Relaxed structures from a DFT study of a Ge vacancy near the interface of pseudomorphic Si on Si0.75Ge0.25(001)

They can include metastable forms and reference structures, such as a clean host or a free molecule. Learned potentials proposed many of the starting structures, and made any amorphous part.

A periodic cell (Ge59Si420, charge -1, net moment 1 μB), relaxed in HSE06:
479
Lattice="12.287 12.287 0 -12.287 12.287 0 0 0 32.6992" pbc="T T T"
Si -0.614 1.874 0.695
Ge -1.847 5.529 0.718
Si 1.847 6.749 0.711
Si -6.765 8.005 0.709
Si 5.522 8.002 0.708
Ge -3.081 9.224 0.717
Ge 9.208 9.223 0.718
Ge 0.637 10.409 0.694
Si -7.976 11.677 0.716
Si 4.312 11.676 0.717
Si -4.297 12.897 0.689
Si 7.991 12.893 0.689
Si -0.612 14.169 0.699
Si -9.22 15.35 0.712
Si 3.068 15.354 0.715
Si -5.544 16.619 0.691
Si 6.743 16.62 0.693
Ge -1.844 17.819 0.72
Si 1.849 19.039 0.712
Ge 0.638 22.695 0.693
Si 6.168 6.171 2.049
Ge 0.018 0.03 2.086
Si -1.211 3.67 2.102
Si 2.432 4.899 2.055
Si -6.12 6.174 2.052
Si -2.444 7.383 2.118
Si 1.244 8.562 2.106
Si -7.383 9.836 2.083
Si 4.907 9.833 2.082
Si -3.737 11.088 2.083
Si 8.556 11.086 2.086
Ge 0.016 12.32 2.084
Si -8.59 13.519 2.075
Si 3.698 13.519 2.074
Ge -4.904 14.759 2.079
Ge 7.385 14.758 2.078
Si -1.208 15.966 2.11
Si 2.432 17.191 2.059
Si -2.439 19.671 2.121
Si 1.248 20.851 2.107
Si 0.613 4.32 3.45
Ge 4.293 5.553 3.427
Si -4.3 6.783 3.43
Si 6.737 10.454 3.45
Si 5.524 14.107 3.448
Ge 4.291 17.848 3.432
Si -4.297 19.067 3.426
Si -3.03 3.062 3.47
Si -0.598 7.975 3.469
Si -9.215 9.233 3.459
Si 3.073 9.226 3.454
Si -5.556 10.46 3.45
Ge -1.885 11.686 3.488
Ge 10.409 11.681 3.495
Si -10.399 12.911 3.459
Si 1.887 12.914 3.455
Si -6.764 14.107 3.451
Si -3.033 15.354 3.469
Si 0.617 16.623 3.462
Si -0.591 20.265 3.473
Ge -3.666 4.93 4.838
Si 0.011 6.141 4.839
Si 3.651 7.394 4.822
Si -4.926 8.609 4.772
Si 7.37 8.602 4.771
Si -1.214 9.809 4.812
Si -9.788 11.089 4.812
Si 2.497 11.086 4.801
Si -6.14 12.3 4.825
Si 6.152 12.298 4.818
Ge -3.667 17.221 4.841
Si 3.649 19.691 4.831
Si -1.2 22.094 4.824
Ge 1.23 2.466 4.857
Si -2.476 13.553 4.881
Si 9.823 13.551 4.886
Ge 1.226 14.756 4.854
Ge -7.365 15.954 4.863
Ge 4.92 15.955 4.858
Si 0.021 18.447 4.861
Si -1.797 5.522 6.232
Si 1.848 6.748 6.199
Ge -6.756 7.978 6.191
Ge 5.538 7.962 6.18
Ge -3.076 9.184 6.182
Ge 0.631 10.475 6.191
Si -7.981 11.741 6.186
Si 4.308 11.736 6.169
Si -4.328 12.95 6.204
Si 7.967 12.943 6.198
Si -0.643 14.142 6.248
Si -5.509 16.587 6.245
Si 6.775 16.589 6.239
Si -1.797 17.814 6.235
Si 1.856 19.074 6.232
Ge -3.061 21.453 6.184
Ge 0.639 22.769 6.214
Si -0.632 1.851 6.26
Si 3.068 3.084 6.268
Si 3.064 15.381 6.262
Si 1.225 8.585 7.539
Si 0.023 0.045 7.636
Si -1.21 3.694 7.618
Si 2.465 4.93 7.597
Si -2.479 7.327 7.576
Ge -7.353 9.902 7.587
Ge 4.935 9.889 7.559
Ge -3.677 11.098 7.597
Ge 8.629 11.087 7.582
Si 0.004 12.325 7.606
Si -8.583 13.54 7.605
Si 3.698 13.537 7.581
Si -4.915 14.76 7.6
Si 7.379 14.759 7.586
Si -1.224 15.981 7.612
Si 2.459 17.229 7.594
Si -6.141 18.402 7.599
Si 6.139 18.407 7.591
Si -2.466 19.606 7.602
Si 1.255 20.918 7.605
Si -4.311 6.724 8.931
Ge -0.629 8.005 8.942
Ge 3.039 9.239 8.949
Si 1.858 12.934 8.939
Si 5.534 14.172 8.937
Si -3.07 3.07 8.956
Si 0.642 4.313 8.977
Si 4.315 5.495 8.957
Ge -9.219 9.322 9.049
Si -5.523 10.486 8.995
Si 6.782 10.457 8.958
Si -1.809 11.698 8.982
Si 10.483 11.695 8.988
Si -10.411 12.949 8.987
Si -6.753 14.175 8.966
Si -3.071 15.351 8.965
Si 0.627 16.606 8.959
Si 4.305 17.805 8.952
Si -4.301 18.985 8.951
Ge -0.611 20.294 8.974
Si 1.296 2.492 10.349
Si -3.725 4.9 10.297
Si 0.014 6.151 10.313
Ge 3.696 7.346 10.348
Ge -4.902 8.598 10.329
Ge 7.394 8.585 10.325
Si 2.402 11.098 10.312
Ge 6.181 12.323 10.322
Si -2.456 13.518 10.325
Si 9.83 13.522 10.319
Si 1.277 14.772 10.299
Si 4.915 15.982 10.328
Si -3.74 17.153 10.335
Si 0.03 18.428 10.339
Si -1.23 9.863 10.35
Ge -6.099 12.355 10.387
Si -7.365 15.979 10.365
Ge 3.703 19.651 10.371
Si -1.207 22.163 10.373
Si -9.803 11.217 10.469
Ge -0.58 1.824 11.69
Ge -1.874 5.569 11.666
Si 1.798 6.781 11.701
Si 5.559 7.931 11.729
Si -6.737 7.994 11.75
Si -3.056 9.254 11.714
Si 9.237 9.254 11.719
Si 0.613 10.457 11.697
Ge 4.266 11.685 11.695
Si 8.032 12.932 11.726
Ge -0.574 14.108 11.674
Si 3.079 15.378 11.694
Si 6.746 16.605 11.691
Ge -1.871 17.842 11.673
Si 1.83 19.035 11.736
Si 0.642 22.759 11.731
Si 3.097 3.123 11.766
Si -4.236 12.952 11.765
Si -5.527 16.497 11.762
Ge -7.939 11.932 11.955
Si 2.421 4.974 13.041
Si 1.242 8.627 13.04
Si 7.384 14.776 13.049
Ge -1.24 3.702 13.102
Si -6.138 6.146 13.087
Si -2.502 7.412 13.062
Ge 4.934 9.793 13.102
Ge -7.336 9.863 13.148
Si -3.673 11.07 13.078
Si 8.627 11.083 13.082
Si -12.234 12.28 13.109
Si 0.012 12.253 13.085
Si 3.645 13.541 13.069
Ge -1.233 15.97 13.1
Si 2.472 17.203 13.076
Si -6.148 18.372 13.072
Si -2.505 19.69 13.066
Si 1.261 20.905 13.06
Si -5.014 14.646 13.197
Si -8.462 13.913 13.484
Si 0.641 4.304 14.436
Si 4.268 5.483 14.4
Si -4.307 6.771 14.445
Ge -0.628 8.025 14.421
Si -1.833 11.663 14.429
Si 10.474 11.675 14.438
Si 1.85 12.856 14.428
Ge 5.525 14.135 14.439
Si -3.133 15.345 14.414
Si 0.654 16.577 14.431
Si 4.302 17.827 14.443
Si -4.322 19.027 14.429
Ge -0.626 20.306 14.421
Si 3.052 9.17 14.456
Si 6.805 10.448 14.461
Si -5.467 10.489 14.508
Si -10.401 12.931 14.472
Si 9.168 15.392 14.454
Si 3.057 21.504 14.475
Si -7.567 15.674 15.437
Si -6.131 12.438 15.643
Si -3.703 4.936 15.811
Ge 0.006 6.131 15.829
Si 3.686 7.323 15.79
Si -4.9 8.607 15.809
Si 7.378 8.583 15.793
Si -1.243 9.862 15.826
Si 2.453 11.024 15.797
Si -9.813 11.075 15.814
Si 6.131 12.254 15.821
Ge -2.478 13.513 15.815
Ge 9.779 13.513 15.815
Ge 1.245 14.719 15.818
Si 4.915 16.006 15.823
Si -3.735 17.164 15.769
Ge -0.001 18.402 15.826
Si 3.685 19.66 15.809
Si -1.235 22.149 15.827
Ge 1.157 2.441 15.855
Si -5.662 16.4 16.93
Si 5.526 7.951 17.13
Si -7.913 11.704 17.078
Si -4.363 12.842 17.14
Si -9.206 15.333 17.125
Si -0.682 1.838 17.232
Si -1.875 5.512 17.189
Si 1.876 6.752 17.19
Si -6.752 7.997 17.153
Si -3.07 9.202 17.174
Si 0.612 10.443 17.164
Si 4.286 11.639 17.157
Si 7.931 12.875 17.198
Si -0.621 14.119 17.2
Si 3.106 15.361 17.19
Si 6.754 16.601 17.171
Si -1.906 17.772 17.162
Si 1.869 19.044 17.192
Si -3.077 21.489 17.159
Si 0.622 22.745 17.162
Si -4.95 14.709 18.449
Si -6.191 18.303 18.379
Si 2.472 4.887 18.5
Si -6.15 6.155 18.52
Si -2.46 7.365 18.528
Si 1.231 8.598 18.518
Si 4.909 9.792 18.503
Si -7.371 9.856 18.48
Si -3.698 11.042 18.514
Si 8.584 11.033 18.525
Si -0.001 12.275 18.531
Si 12.274 12.276 18.535
Si -8.596 13.492 18.477
Si 3.693 13.495 18.518
Si 7.354 14.745 18.524
Si -1.249 15.96 18.528
Si 2.461 17.195 18.537
Si -2.474 19.633 18.501
Si 1.227 20.893 18.516
Si -1.262 3.686 18.555
Si 4.305 5.502 19.843
Si -6.768 14.116 19.843
Si -3.115 15.338 19.835
Si -4.349 18.972 19.787
Si 0.618 4.286 19.859
Si -4.308 6.758 19.877
Si -0.611 7.975 19.87
Si -9.208 9.225 19.852
Si 3.071 9.205 19.87
Si -5.539 10.432 19.863
Si 6.741 10.413 19.866
Si -1.854 11.655 19.866
Si 10.429 11.653 19.875
Si -10.436 12.895 19.853
Si 1.844 12.893 19.872
Si 5.523 14.117 19.879
Si 9.189 15.35 19.893
Si 0.603 16.582 19.87
Si 4.303 17.815 19.88
Si -0.626 20.257 19.855
Si 1.229 2.444 21.212
Si -3.702 4.913 21.232
Si 0.006 6.13 21.215
Si 3.688 7.349 21.203
Si 7.346 8.541 21.177
Si -4.925 8.599 21.225
Si -1.232 9.818 21.221
Si 2.459 11.05 21.222
Si -9.833 11.054 21.213
Si -6.152 12.28 21.208
Si 6.14 12.266 21.22
Si -2.48 13.505 21.202
Si 9.818 13.5 21.226
Si 1.22 14.737 21.219
Si -7.375 15.953 21.206
Si 4.909 15.965 21.227
Si -3.705 17.18 21.194
Si -0.006 18.425 21.218
Si 3.683 19.666 21.215
Si -1.242 22.093 21.216
Si -3.096 21.463 22.544
Si -0.617 1.832 22.566
Si -1.844 5.519 22.568
Si 1.846 6.745 22.566
Si -6.765 7.982 22.576
Si 5.521 7.966 22.563
Si -3.077 9.207 22.573
Si 0.611 10.435 22.57
Si -7.992 11.668 22.567
Si 4.297 11.664 22.575
Si -4.311 12.889 22.566
Si 7.978 12.882 22.576
Si -0.633 14.122 22.558
Si -9.218 15.351 22.565
Si 3.062 15.355 22.573
Si -5.537 16.573 22.563
Si 6.748 16.579 22.584
Si -1.86 17.803 22.552
Si 1.839 19.045 22.567
Si 0.606 22.72 22.562
Si -1.231 3.676 23.921
Si 2.455 4.904 23.921
Si -2.459 7.363 23.922
Si 1.229 8.591 23.919
Si -7.377 9.828 23.923
Si 4.913 9.815 23.917
Si 8.59 11.028 23.91
Si -3.691 11.052 23.924
Si -0.01 12.283 23.916
Si -8.606 13.51 23.919
Si 3.68 13.511 23.923
Si -4.92 14.733 23.919
Si 7.367 14.73 23.926
Si -1.239 15.966 23.913
Si 2.451 17.201 23.921
Si -6.149 18.415 23.919
Si 6.135 18.426 23.929
Si -2.468 19.641 23.914
Si 1.223 20.884 23.921
Si -0.006 24.563 23.918
Si 0.611 4.295 25.274
Si 4.296 5.52 25.274
Si -4.302 6.749 25.276
Si -0.616 7.98 25.274
Si 3.07 9.208 25.272
Si -5.534 10.438 25.276
Si 6.752 10.43 25.274
Si -1.848 11.669 25.276
Si 10.435 11.656 25.265
Si -10.45 12.897 25.271
Si 1.834 12.899 25.271
Si -6.763 14.123 25.272
Si 5.523 14.122 25.277
Si 9.212 15.348 25.274
Si -3.078 15.35 25.272
Si 0.605 16.585 25.269
Si 4.293 17.812 25.278
Si -4.307 19.032 25.273
Si -0.624 20.265 25.268
Si 3.066 21.501 25.273
Si 1.225 2.453 26.627
Si -3.69 4.904 26.628
Si -0.003 6.138 26.628
Si 3.683 7.366 26.623
Si -4.914 8.595 26.626
Si 7.371 8.59 26.626
Si -1.229 9.825 26.626
Si -9.833 11.057 26.625
Si 2.454 11.056 26.622
Si -6.148 12.282 26.628
Si 6.138 12.277 26.625
Si -2.46 13.513 26.631
Si 9.825 13.503 26.624
Si 1.224 14.745 26.625
Si -7.375 15.965 26.626
Si 4.911 15.968 26.627
Si -3.692 17.191 26.628
Si -0.007 18.426 26.626
Si 3.681 19.658 26.625
Si -1.233 22.108 26.624
Si -0.618 1.839 27.979
Si 3.07 3.069 27.98
Si -1.848 5.521 27.98
Si 1.842 6.757 27.978
Si -6.759 7.981 27.974
Si 5.527 7.978 27.975
Si -3.073 9.215 27.981
Si 9.212 9.212 27.98
Si 0.615 10.443 27.978
Si -7.991 11.672 27.981
Si 4.295 11.67 27.98
Si -4.306 12.899 27.981
Si 7.979 12.895 27.978
Si -0.615 14.132 27.983
Si 3.069 15.358 27.98
Si -5.536 16.58 27.982
Si 6.752 16.581 27.981
Si -1.85 17.809 27.979
Si 1.839 19.045 27.977
Si 0.613 22.728 27.976
Si -1.231 3.682 29.338
Si 2.458 4.915 29.331
Si 6.134 6.137 29.332
Si -2.463 7.366 29.328
Si 1.232 8.602 29.331
Si -7.369 9.824 29.325
Si 4.916 9.823 29.325
Si -3.686 11.061 29.335
Si 8.599 11.058 29.334
Si -12.283 12.285 29.329
Si 0.006 12.288 29.331
Si -8.602 13.517 29.336
Si 3.685 13.518 29.336
Si -4.921 14.739 29.338
Si 7.365 14.738 29.335
Si -1.23 15.974 29.342
Si 2.458 17.205 29.33
Si 6.135 18.426 29.33
Si -2.464 19.653 29.329
Si 1.231 20.889 29.331
Si 0.62 4.303 30.686
Si 4.294 5.53 30.695
Si -4.312 6.759 30.678
Si -0.616 7.982 30.672
Si -9.205 9.21 30.683
Si 3.082 9.21 30.684
Si -5.534 10.446 30.683
Si 6.752 10.445 30.683
Si -1.838 11.683 30.683
Si 10.447 11.68 30.68
Si -10.443 12.902 30.688
Si 1.845 12.903 30.691
Si -6.763 14.132 30.698
Si 5.524 14.131 30.698
Si -3.078 15.356 30.689
Si 9.207 15.354 30.688
Si 0.622 16.593 30.688
Si 4.295 17.819 30.694
Si -4.312 19.045 30.679
Si -0.616 20.269 30.673
Si 1.232 2.461 32.042
Si -3.713 4.913 32.025
Si 0.02 6.155 32.033
Si -4.944 8.596 32.029
Si 7.344 8.595 32.03
Si -1.23 9.828 32.008
Si -9.788 11.064 32.027
Si 2.499 11.064 32.028
Si -6.142 12.286 32.046
Si 6.145 12.285 32.047
Si 9.835 13.517 32.047
Si 1.234 14.751 32.044
Si -3.711 17.201 32.028
Si 0.022 18.444 32.035
Si -1.23 22.114 32.008
Si 3.684 7.373 32.056
Si -2.45 13.521 32.05
Si -7.384 15.976 32.053
Si 4.903 15.977 32.053
Si 3.686 19.661 32.055

A periodic cell (Ge59Si420, charge -2), relaxed in HSE06:
479
Lattice="12.287 12.287 0 -12.287 12.287 0 0 0 32.6992" pbc="T T T"
Si -0.609 1.874 0.695
Ge -1.842 5.526 0.718
Si 1.853 6.746 0.709
Si -6.76 8 0.713
Si 5.526 8.002 0.709
Ge -3.078 9.221 0.718
Ge 9.213 9.225 0.719
Ge 0.64 10.406 0.693
Si -7.972 11.675 0.718
Si 4.315 11.674 0.717
Si -4.294 12.895 0.69
Si 7.997 12.894 0.69
Si -0.609 14.166 0.698
Si -9.216 15.349 0.713
Si 3.071 15.349 0.715
Si -5.54 16.619 0.693
Si 6.749 16.615 0.695
Ge -1.841 17.819 0.721
Si 1.853 19.036 0.714
Ge 0.642 22.694 0.695
Ge 0.025 0.031 2.087
Si -1.203 3.668 2.104
Si 2.438 4.898 2.056
Si -6.111 6.167 2.056
Si 6.173 6.172 2.051
Si -2.437 7.379 2.118
Si 1.252 8.558 2.103
Si -7.377 9.832 2.084
Si 4.912 9.833 2.084
Si -3.731 11.085 2.084
Si 8.564 11.089 2.088
Ge 0.021 12.317 2.084
Si -8.584 13.517 2.077
Si 3.704 13.517 2.076
Ge -4.9 14.759 2.081
Ge 7.393 14.756 2.084
Si -1.203 15.963 2.108
Si 2.438 17.186 2.058
Si -2.432 19.674 2.123
Si 1.254 20.85 2.108
Ge 4.299 5.551 3.429
Si -4.287 6.771 3.435
Si 6.745 10.457 3.45
Ge 4.299 17.838 3.432
Si -4.29 19.069 3.427
Si -3.019 3.058 3.476
Si 0.621 4.316 3.452
Si -0.587 7.967 3.464
Si -9.208 9.228 3.46
Si 3.078 9.224 3.455
Si -5.547 10.453 3.452
Ge -1.878 11.681 3.487
Ge 10.418 11.683 3.498
Si -10.392 12.908 3.461
Si 1.893 12.908 3.455
Si -6.758 14.104 3.453
Si 5.533 14.102 3.452
Si -3.026 15.354 3.469
Si 0.622 16.617 3.459
Si -0.583 20.267 3.476
Si 0.02 6.136 4.84
Si 3.656 7.393 4.824
Si -4.914 8.598 4.771
Si 7.381 8.608 4.77
Si -1.199 9.8 4.805
Si -9.779 11.085 4.814
Si 2.503 11.082 4.804
Si -6.133 12.294 4.824
Si 6.162 12.297 4.825
Ge -3.659 17.222 4.84
Si 3.657 19.681 4.826
Si -1.184 22.1 4.828
Ge 1.241 2.463 4.861
Ge -3.645 4.922 4.852
Si -2.469 13.549 4.878
Si 9.838 13.55 4.896
Ge 1.233 14.75 4.852
Ge 4.933 15.949 4.864
Ge -7.359 15.951 4.865
Si 0.027 18.442 4.856
Si 1.852 6.745 6.202
Ge -6.747 7.962 6.183
Ge 5.548 7.968 6.174
Ge -3.053 9.164 6.173
Ge 0.636 10.47 6.194
Si -7.972 11.734 6.186
Si 4.315 11.733 6.174
Si -4.318 12.941 6.2
Si 7.981 12.941 6.205
Si -0.636 14.137 6.246
Si -5.501 16.586 6.243
Si 6.792 16.578 6.247
Si -1.789 17.818 6.234
Si 1.861 19.063 6.226
Ge -3.047 21.462 6.183
Ge 0.654 22.771 6.226
Si -0.613 1.845 6.275
Si 3.077 3.08 6.273
Si -1.769 5.503 6.253
Si 3.072 15.372 6.261
Si 1.231 8.581 7.545
Si 2.47 4.929 7.598
Si -2.46 7.313 7.583
Ge -7.348 9.881 7.572
Ge 4.943 9.887 7.566
Ge -3.659 11.077 7.575
Ge 8.649 11.09 7.593
Si 0.006 12.321 7.609
Si -8.571 13.534 7.606
Si 3.705 13.531 7.588
Si -4.911 14.754 7.593
Si 7.402 14.753 7.601
Si -1.217 15.979 7.605
Si 2.464 17.218 7.59
Si -6.132 18.41 7.587
Si 6.151 18.395 7.591
Si -2.449 19.619 7.597
Si 1.267 20.905 7.599
Si -1.163 3.68 7.654
Si -12.232 12.337 7.659
Si 4.321 5.504 8.936
Si -4.295 6.708 8.932
Si 1.858 12.932 8.944
Si 5.547 14.165 8.941
Si 4.311 17.788 8.944
Si -4.291 19.005 8.932
Si -3.036 3.056 8.973
Si 0.703 4.273 9.035
Ge -0.614 7.988 8.959
Ge 3.045 9.235 8.956
Ge -9.212 9.305 9.04
Si -5.504 10.456 8.955
Si 6.794 10.46 8.961
Si -1.81 11.69 8.979
Si 10.509 11.696 8.999
Si -10.376 12.947 9.02
Si -6.741 14.168 8.962
Si -3.067 15.351 8.95
Si 0.63 16.603 8.957
Ge -0.597 20.3 8.98
Si -3.706 4.888 10.304
Si 0.045 6.133 10.332
Ge -4.902 8.579 10.319
Ge 7.407 8.592 10.33
Si 2.405 11.097 10.317
Ge -6.123 12.292 10.333
Ge 6.203 12.323 10.332
Si -2.471 13.512 10.315
Si 9.889 13.521 10.347
Si 1.265 14.77 10.305
Si -7.377 15.993 10.334
Si 4.918 15.971 10.33
Si -3.718 17.179 10.298
Si 0.036 18.424 10.339
Ge 3.703 7.34 10.351
Si -1.232 9.855 10.355
Ge 3.704 19.627 10.357
Si -1.176 22.172 10.392
Si 1.445 2.481 10.454
Si -9.753 11.193 10.469
Ge -0.494 1.812 11.715
Ge -1.855 5.558 11.677
Si 1.831 6.745 11.729
Si -6.733 7.937 11.734
Si 5.565 7.944 11.73
Si -3.069 9.254 11.715
Si 9.257 9.261 11.721
Si 0.613 10.448 11.7
Ge 4.274 11.691 11.696
Si -4.284 12.944 11.71
Si 8.069 12.926 11.731
Ge -0.599 14.107 11.673
Si 3.072 15.375 11.693
Si -5.53 16.565 11.672
Si 6.76 16.577 11.689
Ge -1.873 17.848 11.665
Si 1.832 19.031 11.733
Si 0.684 22.775 11.743
Si -8.973 15.291 11.933
Ge -7.921 11.937 11.973
Si 2.49 4.919 13.05
Si 1.253 8.614 13.041
Si -5.23 14.658 13.038
Ge -1.202 3.692 13.11
Si -2.505 7.408 13.06
Ge -7.358 9.807 13.076
Ge 4.947 9.806 13.105
Si -3.716 11.081 13.065
Si 8.682 11.094 13.093
Si -0.008 12.25 13.081
Si 3.639 13.541 13.069
Si 7.403 14.761 13.053
Ge -1.343 15.946 13.099
Si 2.432 17.188 13.075
Si -6.151 18.385 13.07
Si 6.143 18.393 13.08
Si -2.503 19.693 13.065
Si 1.267 20.902 13.059
Si -12.063 12.313 13.164
Si -7.63 13.889 13.84
Si 0.687 4.288 14.439
Si 4.282 5.523 14.443
Si -4.319 6.763 14.438
Ge -0.627 8.02 14.42
Si -1.87 11.662 14.413
Si 10.562 11.698 14.429
Si 1.83 12.863 14.423
Ge 5.527 14.133 14.435
Si -3.316 15.322 14.377
Si 0.582 16.563 14.416
Si 4.279 17.809 14.437
Si -4.327 19.04 14.423
Ge -0.625 20.31 14.417
Si -3.098 3.103 14.451
Si 3.053 9.193 14.46
Si -5.529 10.455 14.469
Si 6.831 10.463 14.458
Si -10.098 12.968 14.458
Si 3.062 21.493 14.471
Si -6.378 12.361 15.583
Si -7.504 15.8 15.584
Ge 1.236 2.41 15.829
Si -3.703 4.933 15.806
Ge 0.018 6.12 15.821
Si 3.685 7.361 15.801
Si -4.922 8.605 15.796
Si 7.373 8.593 15.794
Si -1.262 9.865 15.813
Si 2.442 11.042 15.795
Si -9.85 11.052 15.817
Si 6.138 12.258 15.82
Ge -2.567 13.517 15.773
Ge 9.812 13.514 15.812
Ge 1.202 14.72 15.808
Si 4.9 15.998 15.819
Si -3.767 17.173 15.767
Ge -0.016 18.402 15.82
Si 3.674 19.648 15.802
Si -1.241 22.152 15.826
Si -4.507 12.886 17.045
Si -5.66 16.499 17.018
Si 5.52 7.984 17.143
Si -8.001 11.639 17.143
Si -1.923 17.773 17.148
Si -0.634 1.846 17.209
Si 3.087 3.094 17.171
Si -1.873 5.517 17.181
Si 1.873 6.766 17.195
Si -6.767 7.984 17.151
Si -3.096 9.213 17.159
Si 9.203 9.209 17.155
Si 0.592 10.453 17.155
Si 4.281 11.654 17.153
Si 7.947 12.881 17.188
Si -0.687 14.123 17.17
Si 3.077 15.36 17.178
Si 6.747 16.597 17.163
Si 1.857 19.037 17.186
Si 0.603 22.729 17.169
Si -3.779 11.078 18.447
Si -4.982 14.729 18.447
Si -6.191 18.368 18.434
Si -1.253 3.686 18.541
Si 2.455 4.911 18.534
Si -2.473 7.375 18.516
Si 1.216 8.611 18.514
Si -7.391 9.819 18.512
Si 4.9 9.816 18.51
Si 8.581 11.039 18.524
Si -0.041 12.287 18.508
Si 12.271 12.278 18.53
Si -8.614 13.502 18.489
Si 3.675 13.503 18.511
Si 7.352 14.744 18.517
Si -1.274 15.963 18.518
Si 2.446 17.192 18.532
Si 6.129 18.435 18.516
Si -2.487 19.636 18.496
Si 1.211 20.882 18.519
Si -1.913 11.673 19.821
Si -3.135 15.336 19.829
Si -4.349 19.006 19.816
Si 0.601 4.304 19.873
Si 4.292 5.529 19.868
Si -4.315 6.758 19.871
Si -0.628 7.986 19.864
Si 3.057 9.218 19.868
Si -5.556 10.431 19.864
Si 6.737 10.429 19.87
Si 10.427 11.659 19.872
Si -10.45 12.901 19.861
Si 1.815 12.9 19.855
Si -6.786 14.12 19.851
Si 5.512 14.122 19.87
Si 9.191 15.352 19.881
Si 0.584 16.579 19.861
Si 4.291 17.812 19.876
Si -0.639 20.251 19.855
Si 3.056 21.495 19.868
Si 1.215 2.453 21.216
Si -3.705 4.913 21.225
Si -0.013 6.145 21.222
Si 3.675 7.371 21.217
Si -4.931 8.599 21.222
Si 7.345 8.567 21.195
Si -1.268 9.838 21.192
Si -9.844 11.056 21.215
Si 2.438 11.062 21.213
Si -6.163 12.283 21.209
Si 6.13 12.278 21.22
Si -2.496 13.509 21.195
Si 9.812 13.504 21.223
Si 1.206 14.74 21.212
Si -7.387 15.964 21.211
Si 4.901 15.967 21.224
Si -3.719 17.184 21.192
Si -0.021 18.42 21.217
Si 3.669 19.656 21.223
Si -1.248 22.096 21.213
Si -0.628 1.837 22.569
Si 3.057 3.071 22.567
Si -1.857 5.527 22.572
Si 1.831 6.758 22.57
Si -6.773 7.983 22.573
Si 5.513 7.981 22.57
Si -3.088 9.211 22.571
Si 9.191 9.192 22.555
Si 0.583 10.447 22.552
Si -8.001 11.67 22.568
Si 4.282 11.672 22.569
Si -4.322 12.892 22.566
Si 7.971 12.891 22.575
Si -0.645 14.122 22.552
Si 3.051 15.355 22.568
Si -5.548 16.578 22.565
Si 6.743 16.582 22.578
Si -1.872 17.8 22.553
Si 1.824 19.038 22.57
Si 0.598 22.721 22.563
Si -1.24 3.682 23.922
Si 2.446 4.913 23.921
Si 6.13 6.136 23.92
Si -2.469 7.37 23.924
Si 1.21 8.606 23.912
Si -7.384 9.829 23.922
Si 4.902 9.828 23.919
Si 8.586 11.041 23.916
Si -3.7 11.055 23.923
Si -0.021 12.287 23.913
Si 12.273 12.279 23.919
Si -8.614 13.514 23.919
Si 3.671 13.515 23.921
Si -4.928 14.737 23.919
Si 7.361 14.737 23.925
Si -1.249 15.965 23.913
Si 2.441 17.198 23.922
Si 6.13 18.428 23.927
Si -2.474 19.644 23.914
Si 1.214 20.883 23.921
Si 0.604 4.299 25.275
Si 4.289 5.525 25.273
Si -4.31 6.753 25.277
Si -0.625 7.985 25.274
Si 3.056 9.218 25.267
Si -5.541 10.44 25.276
Si 6.745 10.438 25.274
Si -1.856 11.671 25.276
Si 10.431 11.663 25.271
Si -10.457 12.899 25.271
Si 1.825 12.902 25.269
Si -6.77 14.126 25.272
Si 5.516 14.126 25.274
Si -3.085 15.351 25.273
Si 9.206 15.353 25.276
Si 0.596 16.583 25.27
Si 4.287 17.812 25.275
Si -4.312 19.036 25.273
Si -0.63 20.265 25.269
Si 3.06 21.5 25.272
Si 1.222 2.457 26.626
Si -3.695 4.909 26.629
Si -0.008 6.143 26.628
Si 3.676 7.373 26.619
Si -4.92 8.598 26.628
Si 7.366 8.595 26.624
Si -1.235 9.829 26.628
Si -9.837 11.058 26.624
Si 2.448 11.061 26.622
Si -6.153 12.285 26.628
Si 6.134 12.284 26.626
Si -2.465 13.514 26.632
Si 9.822 13.509 26.628
Si 1.218 14.745 26.626
Si -7.38 15.97 26.625
Si 4.907 15.97 26.626
Si -3.696 17.194 26.627
Si -0.011 18.426 26.626
Si 3.677 19.658 26.624
Si -1.237 22.11 26.625
Si -0.619 1.842 27.981
Si 3.068 3.071 27.979
Si -1.851 5.524 27.98
Si 1.839 6.76 27.977
Si -6.764 7.981 27.975
Si 5.522 7.982 27.972
Si -3.077 9.216 27.982
Si 9.208 9.214 27.98
Si 0.611 10.445 27.978
Si -7.995 11.672 27.981
Si 4.291 11.673 27.98
Si -4.31 12.9 27.982
Si 7.977 12.899 27.98
Si -0.62 14.132 27.985
Si 3.066 15.359 27.979
Si -5.539 16.582 27.981
Si 6.748 16.582 27.982
Si -1.853 17.81 27.98
Si 1.837 19.045 27.977
Si 0.61 22.728 27.976
Si -1.231 3.686 29.339
Si 2.458 4.918 29.329
Si 6.133 6.141 29.329
Si -2.465 7.368 29.329
Si 1.231 8.604 29.331
Si -7.371 9.825 29.326
Si 4.916 9.826 29.324
Si -3.689 11.062 29.337
Si 8.598 11.06 29.334
Si -12.283 12.287 29.329
Si 0.004 12.289 29.332
Si -8.602 13.519 29.336
Si 3.684 13.519 29.336
Si -4.922 14.741 29.338
Si 7.365 14.74 29.336
Si -1.231 15.975 29.343
Si 2.458 17.205 29.331
Si 6.133 18.427 29.331
Si -2.465 19.655 29.329
Si 1.231 20.89 29.331
Si 0.622 4.304 30.685
Si 4.296 5.531 30.693
Si -4.312 6.758 30.68
Si -0.616 7.982 30.673
Si -9.204 9.209 30.685
Si 3.083 9.21 30.684
Si -5.535 10.445 30.685
Si 6.753 10.446 30.683
Si -1.839 11.682 30.683
Si 10.448 11.681 30.68
Si -10.442 12.901 30.689
Si 1.845 12.903 30.691
Si -6.763 14.132 30.699
Si 5.525 14.131 30.699
Si -3.078 15.356 30.691
Si 9.209 15.354 30.688
Si 0.622 16.593 30.688
Si 4.296 17.817 30.696
Si -4.312 19.047 30.679
Si -0.616 20.269 30.673
Si 1.236 2.462 32.042
Si -3.71 4.912 32.026
Si 0.024 6.155 32.032
Si -4.942 8.595 32.031
Si 7.346 8.597 32.032
Si -1.229 9.827 32.008
Si -9.785 11.063 32.028
Si 2.502 11.063 32.028
Si -6.14 12.286 32.048
Si 6.148 12.285 32.048
Si 9.839 13.518 32.047
Si 1.236 14.75 32.044
Si -3.71 17.203 32.028
Si 0.025 18.444 32.035
Si -1.227 22.115 32.008
Si 3.688 7.373 32.054
Si -2.449 13.521 32.051
Si -7.381 15.977 32.053
Si 4.907 15.976 32.055
Si 3.689 19.66 32.058
